Calculated properties

[RPA@r2SCAN] AgSc2CSn in P4/mmm, #123: E_f = -0.36 eV per atom
[r2SCAN] Mn3Fe3Ga2 in Pmmm, #47 (remark: doubtful: it includes the strain energy of another functional's geometry): E_f = -0.04 eV per atom
[MACE-MPA-0 (machine-learned potential)] Sr4O2TeSe in Amm2, #38: E_f = -2.29 eV per atom
[HSE06] MgZn3S4 in P-43m: E_f = -1.12 eV per atom
[PBEsol] Ba2Cu2MnO2Se2 in I4/mmm, #139: E_f = -1.43 eV per atom
[LDA] PbZnSe2 in Pmmn: E_f = -0.44 eV per atom
[MACE-MPA-0 (machine-learned potential)] CuPTe3 in Cmc21, #36: E_f = 0.09 eV per atom
[r2SCAN] CaCr2In4 in I4/mmm (remark: not the ground state): E_f = -0.11 eV per atom
[r2SCAN] Fe8Co3Pt2Ni3 in Amm2 (remark: doubtful: it includes the strain energy of another functional's geometry): E_f = -0.10 eV per atom
[vdW-DF2] Zr4Ni5Au3Sn4 in P-43m: E_f = -0.26 eV per atom
[PET-OMAD-S (machine-learned potential)] Ge7STe6 in R-3m, #166: E_f = -0.11 eV per atom
[LDA] Nb3CrAl2Ge2 in P3m1, #156 (remark: not the ground state; doubtful: it includes the strain energy of another functional's geometry): E_f = -0.06 eV per atom